DFT results

[r2SCAN meta-GGA] Pd2PtAg9 in P4/mmm: lightness (L*) = 82, a* = 1, colour coordinate b* = 12, CIELAB chroma C* = 13
[r2SCAN meta-GGA] hexagonal Nb₄GaB₂P in P6̄m2: atomic volume = 14.7 Å³/atom
[HSE06 hybrid DFT] Cs2YbBrCl3 in I4mm: calculated minimum direct band gap = 2.89 eV, calculated band gap with SOC = 2.26 eV, calculated smallest same-k valence-to-conduction gap with SOC = 2.26 eV
[r2SCAN meta-GGA] hexagonal TiPdZn in P6̄2m: ΔEf = -0.49 eV/atom
[r2SCAN shifted to the HSE06 gap] rhombohedral ZnTcF₆ in R3̄: direct absorption edge (α = 1 μm⁻¹) = 5.46 eV, calculated absorption onset relative to the band gap = 1.27 eV, direct absorption edge (α = 10 μm⁻¹) = 6.40 eV, direct contribution to the absorption coefficient at 589 nm = 0.00 per μm, photovoltaic efficiency limit of a 0.5 μm film from direct optical transitions = 0.0 %
[r2SCAN meta-GGA] rhombohedral Y₂Au₁₅In₂ in R3̄m: interband ε2 at 3 eV = 9.9, interband ε2 at 5 eV = 4.8
[r2SCAN meta-GGA] orthorhombic Y₄IrGe₃ in Pmm2: mean atoms-in-molecules (AIM) basin volume for Y = 16.5 Å3, mean atoms-in-molecules (AIM) basin volume for Ir = 31.3 Å3, mean atoms-in-molecules (AIM) basin volume for Ge = 27.7 Å3
[HSE06 hybrid DFT] Y2NiRhO6 in P21/c: calculated band-gap energy = 1.18 eV
[r2SCAN meta-GGA] triclinic AuInSn in P1̄: ρλ along the worst axis = 22.2 ×10⁻¹⁶ Ω m²
[r2SCAN meta-GGA] SrPd3Zn9 in C2/m: ρλ along the worst axis = 16.5 ×10⁻¹⁶ Ω m²
[r2SCAN+rVV10] monoclinic Tl₅GaBr₆ in C2/m: energy above the ground-state hull = 70 meV atom⁻¹, E_coh = 2.82 eV/atom, crystal density = 6.24 g/cm³, E_form (SOC) = -0.771 eV/atom
[r2SCAN+rVV10] cubic Fr₂NaPuI₆ in Fm3̄m: ΔEf = -1.58 eV/atom